Calculated properties

Bis(cyclopentadienyl)ruthenium adsorbed on chlorinated m-HfO2(-111) (2.3 terminal Cl/nm², 6.9 bridging Cl/nm²) (A = 1.31 nm² per cell) was studied in transition-state theory on rev-vdW-DF2//r²SCAN+rVV10 (remark: not checked against measurements; includes the strain of a crowded layer), where its Arrhenius Ea for molecular desorption at 250 °C equals 0.34 eV, its log10 of the molecular desorption rate constant in s⁻¹ at 150 °C equals 12.0 and its log10 of the molecular desorption rate constant in s⁻¹ at 250 °C equals 12.8.